DFT results

Q: What does crystal optics for second-harmonic generation (r2SCAN's bands, shifted to HSE06's gap) give for TiZnBi<sub>2</sub>O<sub>6</sub> in R3 (wavelength: 1550)?
A: The SHG walk-off angle (best PM direction, 1550 nm fundamental) is 3.2 deg, the Δn(1550 nm) is 0.123 and the min. phase-matched λ<sub>2ω</sub> is 427 nm.